Calculated properties

Q: What does rev-vdW-DF2 give for an ordered monolayer of the phosphonic acid C10H6F17O3P (R-PO(OH)2 → RPO3H* + ½ H2, R = 1H,1H,2H,2H-perfluorodecyl) on clean tantalum (110) surface (molecular coverage 3.26 nm⁻², 1 per periodic cell) (remark: this kind of calculation missed its lab check)?
A: The height of the monolayer's topmost atom above that of the uncoated surface, excluding hydrogen atoms is 14.6 Å.

Task: estimate the r2SCAN+rVV10//rev-vdW-DF2 result for the reaction SiF* + H* → HF* + Si* on Si-terminated MnP-type RhSi(011) (axes b < a < c) (remark: not checked against measurements).
Answer: reaction energy for separately adsorbed reactants and products 1.43 eV

Q: What does rev-vdW-DF2 on r2SCAN+rVV10 geometries give for single Mg atom on freestanding pristine monolayer GaSe (remark: not checked against measurements; a trap on the path costs more to leave)?
A: The permeation barrier across the sheet, referenced to the landing site is 1.71 eV.

Task: estimate the PBEsol ΔSCF on r2SCAN+rVV10 geometries result for an N atom (bonded to 2 H and C, and to Si of the surface) of intact adsorbed aniline on bare (0001)-oriented β-Si$_{3}$N$_{4}$ surface (areal coverage of 0.67 per square nanometer) (remark: its lab check passed, but had no case like this; the surface is metastable, as it has a lower form).
Answer: N 1s binding energy (referenced to the vacuum level of the adsorbate-free surface, calibrated to one measured line) 407.28 eV and N 1s binding energy shift relative to the substrate peak 4.47 eV

Task: estimate the r2SCAN+rVV10 result for the reaction Si-H* + HfCl4 → Si-Cl* + HfHCl3 on fully H-covered 4H-SiC(0001) with one adatom on each top Si site (in-plane cell area 0.98 nm²) (remark: on the hexagonally stacked one of this polytype's two terraces).
Answer: Si–Cl separation at the saddle point for the bond that forms 2.60 Å, Hf–H separation at the saddle point for the bond that forms 2.01 Å, Si–H separation at the saddle point for the bond that breaks 1.68 Å, Hf–Cl separation at the saddle point for the bond that breaks 2.49 Å, lower bound on the magnitude of the imaginary vibrational frequency at the transition state 85 1/cm and ZPE correction to the transition-state energy, relative to the separated reactants -0.01 eV

Q: What does rev-vdW-DF2 give for the elementary reaction Ir(acac)3(ads) → Ir(CH$_{3}$C(O)CC(CH$_{3}$)O)(acac)2(ads) + H(ads) on the Ir(211) surface (acac: acetylacetonate) (remark: this method puts whole depositions too far uphill)?
A: The reaction energy for separately adsorbed reactants and products is -1.62 eV.

Task: estimate the DD-r2SCAN result for a P atom occupying a Hf lattice site in monoclinic HfO$_{2}$ in P2$_{1}$/c (spin state with total moment 1 μB for defect charge 0 and 0 μB for defect charge -1) (remark: one charge is never the lowest (negative U); the host also self-traps holes; such values missed their lab check).
Answer: PL FWHM (0 K, hole capture, initial charge -1) 0.59 eV

Q: What does HSE06 on r2SCAN geometries give for an O atom (bonded to 3 Ga; 2.81 Å from the defect) at interstitial H (charge -1; as H on metal; nearest metals Ga at 1.6 Å, Zn at 1.8 Å, Ga at 2.9 Å, In at 3.0 Å and Ga at 3.2 Å) in amorphous InGaZnO4 (remark: such values missed their lab check; a learned potential made the glass; usually not the lowest form at this charge)?
A: The ¹⁷O quadrupolar coupling constant C_Q is 4.50 MHz.

Task: estimate the r2SCAN-D4//ωB97X-D3(BJ) result for gaseous Rh(EtCp)(cod) (name: (1,5-cyclooctadiene)(ethylcyclopentadienyl)rhodium) (remark: not checked against measurements; the ion is at best metastable).
Answer: EA (adiabatic) -0.17 eV and anion vertical detachment energy 0.26 eV

Q: What does RPBE//r2SCAN+rVV10 give for hydroxylated hexagonal La$_{2}$O$_{3}$(0001) (rearranged, surface OH) with 0.8 HF/nm² adsorbed (1.20 nm² slab cell) (remark: a rebuilt layer, which a real surface needn't reach)?
A: The vacuum level shift relative to the unmodified surface, referenced to the electrostatic potential deep in the slab is 0.10 eV.

Q: What does optB88-vdW//r2SCAN+rVV10 give for the reaction [C2H5O]* + MoOCl4 → Cl* + [C2H5O]MoOCl3 at a full inhibitor layer of ethanol (bound by EtOH → C2H5O* + ½ H2; 6.7 per nm²) on bare TiN(100) surface (in-plane cell area 1.78 nm²) (remark: not checked against measurements; from a constrained structure, not a true saddle)?
A: The apparent barrier (transition state vs. separated reactants) is 0.55 eV.

Task: estimate the PBEsol ΔSCF on r2SCAN+rVV10 geometries result for an F atom (bonded to Ge of the surface; F-surface Ge 1.77 Å) of reacted XeF2 (split into Xe (with no bond to the surface) and 2 × F (on Ge)) on bare Ge(100) in the p(2×2) buckled-dimer reconstruction (areal coverage of 0.78 per square nanometer) (remark: its lab check passed, but had no case like this; other products may be lower).
Answer: F 1s binding energy (referenced to the vacuum level of the adsorbate-free surface, calibrated to one measured line) 688.49 eV

Q: What does GGA-PBEsol give for the rutile phase of TiO$_{2}$ ((101) epilayer at 25% of the pseudomorphic strain on RhO$_{2}$, SG P21/c) (remark: not checked against measurements; its symmetry isn't settled)?
A: The total-energy difference (strained minus stress-free cell) is 1.1 meV per formula unit, the ½(σ$_{11}$ + σ$_{22}$) in the film plane (positive when tensile) is -1.3 GPa, the strain applied to the film plane via the basal-plane lattice parameter (tension positive) is -0.68 % and the film in-plane strain set through cell parameter c (positive in tension) is 1.19 %.

Task: estimate the HSE06 on r2SCAN geometries result for a Zn atom (neighbours O at 1.92, 1.93 and 2.04 Å; H at 1.70 Å; nearest metal Zn at 2.94 Å; 1.7 Å from the defect) at an O vacancy holding two H (charge 0; as two H on metals; the missing O was bonded to 2 In and 2 Zn; nearest metals Zn at 2.1 Å, Zn at 2.2 Å, In at 2.2 Å, In at 2.5 Å and Zn at 3.5 Å) in a-InGaZnO (In:Ga:Zn = 1:1:2) (remark: such values missed their lab check; a learned potential made the glass).
Answer: zinc-67 quadrupolar coupling C_Q 14.8 MHz and quadrupole asymmetry parameter η 0.58

Task: estimate the ωB97X-D3(BJ) result for gaseous IrO2F2 (name: difluorodioxoiridium).
Answer: shortest center-to-ligand Ir-O distance 1.686 Å, longest center-to-ligand Ir–O distance 1.696 Å, Ir(center)–F(ligand) distance 1.872 Å, F–Ir–F angle 80 °, narrowest F–Ir–O angle 113 ° and θ$_{max}$(F–Ir–O) 117 °

Task: estimate the DFT-LDA result for wurtzite-structure Al$_{0.67}$Sc$_{0.33}$N with 8.33% of its cation sites occupied by Y ((0001) film, ε$_{xx}$ = ε$_{yy}$ = -1%, single SQS cell (Al$_{28}$Sc$_{16}$Y$_{4}$N$_{48}$), lowest unconstrained switching pathway found, 48 f.u. switched) (remark: not checked against measurements).
Answer: ΔE$_{sw}$ (switching barrier) 70.0 meV per formula unit

Q: What does HSE06 on r2SCAN geometries give for an O atom (bonded to 2 In and 1 Ga; 2.58 Å from the defect) at an O vacancy holding one H (charge -1; as H on metal; the missing O was bonded to 3 In; nearest metals In at 1.5 Å, In at 2.2 Å, Ga at 2.5 Å, In at 2.7 Å and In at 3.5 Å) in a-InGaZnO (In:Ga:Zn = 3:1:2) (remark: such values missed their lab check; a learned potential made the glass; it may ionize in a larger cell; metals trap two of the electrons, and in HSE06 such forms are almost never as stable as charge +1; includes a lasting rearrangement of the glass)?
A: The ¹⁷O quadrupolar coupling constant C_Q is 6.47 MHz.

Task: estimate the ωB97M-V//ωB97X-D3(BJ) result for the gas-phase formation of GeCl$_{3}$NHNH$_{2}$ and HCl from GeCl$_{4}$ and N$_{2}$H$_{4}$ by protonolysis.
Answer: enthalpy change from reactants to products at 298 K 33.0 kJ mol⁻¹, Gibbs free energy of reaction at 100 °C and 1 bar 31.4 kJ mol⁻¹, Gibbs free energy of reaction at 200 °C and 1 bar 31.1 kJ mol⁻¹, Gibbs free energy of reaction at 300 °C and 1 bar 30.6 kJ mol⁻¹ and Gibbs free energy of reaction at 400 °C and 1 bar 30.0 kJ mol⁻¹

Task: estimate the rev-vdW-DF2 result for the reaction Al(CH3)3* → Al(CH3)2* + CH3* on Al/Sc-terminated Al3Sc(111).
Answer: TS Al···C distance (bond cleavage) 2.40 Å, magnitude of the imaginary frequency at the transition state in the rigid-slab approximation 140 1/cm, q$_{Bader}$(ads) at the TS -0.72 e and ZPVE correction to the forward barrier height -0.01 eV

Q: What does PBE0-D3(BJ)/SMD//B3LYP-D4 give for the aqueous cleavage of the Si-Si bond of Si(SiH3)(CH3)(OH)-SiH3 (a cluster model of silicon with carbon) by F⁻ (3 extra explicit H2O, [etchant] = 1 M, associative pathway) (remark: this method missed its lab check; the change with temperature is unreliable)?
A: The log10 of the Eyring rate constant per bond (s⁻¹) at 80 °C and 1 M etchant is 1.3.

Task: estimate the PBE0-D3(BJ)/SMD//B3LYP-D4 result for aqueous-phase Zr–N bond scission by F⁻ in the model cluster Zr(OH)$_{3}$-NH$_{2}$ for the oxidised surface of zirconium nitride (3 extra explicit H2O, [etchant] = 1 M, incoming ligand coordinates to the metal first) (remark: this method missed its lab check; the change with temperature is unreliable; the metal has fewer neighbors than in many solids, so may react far more easily than its film; the metal may hold too few waters; ωB97M-V's barriers on metals are below measured ones).
Answer: log10 of the Eyring rate constant per bond (s⁻¹) at 80 °C and 1 M etchant 7.5

Q: What does PBEsol on r2SCAN+rVV10 geometries give for anatase TiO$_{2}$ with 1 Ti replaced by Zr in a supercell of 8 formula units (P$\bar{4}$2m phase under 0% (101) epitaxial strain, crystallographic axes of ideal anatase) (remark: not checked against measurements)?
A: The average Born effective charge of Ti along the a axis is 6.49 e, the mean Born charge of titanium in the b direction is 6.49 e, the average c-axis Born charge of titanium is 5.56 e, the average Born effective charge of Zr along the a axis is 5.91 e, the mean Born charge of zirconium in the b direction is 5.91 e and the average c-axis Born charge of zirconium is 5.82 e.

Q: What does r2SCAN+rVV10//rev-vdW-DF2 give for MoOBr$_{4}$(ads) → MoBr$_{4}$(ads) + O(ads) on Si-terminated Mo$_{3}$Si(110) (remark: this method puts whole depositions too far uphill)?
A: The reaction energy for separately adsorbed reactants and products is -0.19 eV.

Q: What does r2SCAN-D4/SMD//B3LYP-D4 give for the aqueous cleavage of the Ti-O bond of Ti(OH)3-OTi(OH)3 (a cluster model of TiO2) by H2SO4 (3 further explicit waters, etchant at 1 mol/L, its parts already together, a path on which the metal first binds the new group) (remark: this method missed its lab check; a lower path may exist; the metal has fewer neighbors than in many solids, so may react far more easily than its film; the metal may hold too few waters; ωB97M-V's barriers on metals are below measured ones; forms with a further bridge, which can be much lower, were left out)?
A: The Δ‡G at 25 °C (greatest increase from the reactants or any preceding local minimum) is 41.7 kJ mol⁻¹ and the log₁₀(k$_{TST}$/s⁻¹) per bond (25 °C, [preassociated etchant] = 1 M) is 5.5.